With r²SCAN, we obtain for CuNiAl3 (Cmcm) (remark: doubtful: the cell and its end members may not have kept one structure) an energy of mixing from Ni2Al3 and Cu2Al3 in the I4/mmm structure of 26.16 meV/atom.